First-principles data

formula & system & method & remark & ΔE of the conversion reaction [eV] \\
\hline
adsorbate-free In$_2$O$_3$(111) (bixbyite) & reaction In* + TaF5(g) → [1 Ta in In's place, with 2 F adsorbed]* + InF3(g) at a top In atom (originally bonded to 5 O), 1.78 nm² cell & RPBE//r²SCAN+rVV10 & not checked against measurements & 0.58 \\
clean m-ZrO$_2$($\bar{1}$11) & reaction Zr* + TaCl5(g) → [1 Ta in Zr's place, with 1 Cl adsorbed]* + ZrCl4(g) at a top Zr atom (originally bonded to 6 O), 1.33 nm² cell & RPBE//r²SCAN+rVV10 & not checked against measurements & -0.85 \\
clean (100) surface of MgO & reaction Mg* + BBr3(g) → [1 B in Mg's place, with 1 Br adsorbed]* + MgBr2(g) at a top Mg atom (originally bonded to 5 O), 1.41 nm² cell & RPBE//r²SCAN+rVV10 & not checked against measurements & 0.18 \\
uncovered (110) surface of SnO$_2$ in the rutile structure & reaction Sn* + 2 AlCl3(g) → [2 Al in Sn's place, with 2 Cl adsorbed]* + SnCl4(g) at a top Sn atom (originally bonded to 5 O), 1.29 nm² cell & RPBE//r²SCAN+rVV10 & not checked against measurements; sensitive to the slab's thickness; the new atom lies far from the old one's site & -3.33 \\
adsorbate-free Y$_2$O$_3$(111) (bixbyite) & reaction Y* + MoF6(g) → [1 Mo in Y's place, with 3 F adsorbed]* + YF3(g) at a top Y atom (originally bonded to 5 O), 1.94 nm² cell & RPBE//r²SCAN+rVV10 & not checked against measurements & -5.28 \\
amorphous SiO$_2$ with a free OH coverage of 1.4 per nm² & reaction Si* + 2 BCl3(g) → [2 B in Si's place, with 2 Cl adsorbed]* + SiCl4(g) at a top Si atom (originally bonded to 4 O), 1.45 nm² cell & RPBE//r²SCAN+rVV10 & not checked against measurements; a state may be metastable; one patch of a glass that a learned potential made; the site is in a strained three-membered ring; the surface is metastable, as it has a lower form & -2.04 \\
a-Al$_2$O$_3$ surface, no adsorbates & reaction Al* + ZrCl4(g) → [1 Zr in Al's place, with 1 Cl adsorbed]* + AlCl3(g) at a top Al atom (originally bonded to 3 O), 1.11 nm² cell & RPBE//r²SCAN+rVV10 & not checked against measurements; one patch of a glass that a learned potential made & -0.10 \\
clean (100) surface of NiO & reaction Ni* + NbF5(g) → [1 Nb in Ni's place, with 3 F adsorbed]* + NiF2(g) at a top Ni atom (originally bonded to 5 O), 1.38 nm² cell & RPBE//r²SCAN+rVV10 & not checked against measurements & 1.44 \\
a-HfO$_2$ surface, no adsorbates & reaction Hf* + 2 BCl3(g) → [2 B in Hf's place, with 2 Cl adsorbed]* + HfCl4(g) at a top Hf atom (originally bonded to 5 O), 1.19 nm² cell & rev-vdW-DF2//r²SCAN+rVV10 & not checked against measurements; one patch of a glass that a learned potential made & -4.00 \\
bare (10$\bar{1}$0) surface of wurtzite ZnO & reaction Zn* + TiCl4(g) → [1 Ti in Zn's place, with 2 Cl adsorbed]* + ZnCl2(g) at a top Zn atom (originally bonded to 3 O), 1.34 nm² cell & r²SCAN+rVV10 & not checked against measurements & -2.59 \\
clean (01$\bar{1}$2) surface of Cr$_2$O$_3$ & reaction Cr* + BCl3(g) → [1 B in Cr's place]* + CrCl3(g) at a top Cr atom (originally bonded to 5 O), 1.32 nm² cell & RPBE//r²SCAN+rVV10 & not checked against measurements & 0.68 \\
bare rutile TiO2(110) & reaction Ti* + NbF5(g) → [1 Nb in Ti's place, with 1 F adsorbed]* + TiF4(g) at a top Ti atom (originally bonded to 5 O), 1.15 nm² cell & HSE06-D3(BJ)//r²SCAN+rVV10 & not checked against measurements; sensitive to the slab's thickness & -1.04 \\
bare Cu2O(111) & reaction Cu* + BCl3(g) → [1 B in Cu's place, with 2 Cl adsorbed]* + CuCl(g) at a top Cu atom (originally bonded to 1 O), 1.24 nm² cell & r²SCAN+rVV10 & not checked against measurements; a state may be metastable; its electronic state is in doubt & -1.45 \\
bare β-Ga2O3(010) & reaction Ga* + AlCl3(g) → [1 Al in Ga's place]* + GaCl3(g) at a top Ga atom (originally bonded to 3 O), 1.37 nm² cell & HSE06-D3(BJ)//r²SCAN+rVV10 & not checked against measurements; the surface is metastable, as it has a lower form & -1.33 \\